compound  functional  computed band gap [eV]  measured
fluorite hafnium(IV) oxide  HSE  5.43  HfO2 (phase not stated): band gap 6.0 eV (gate oxide)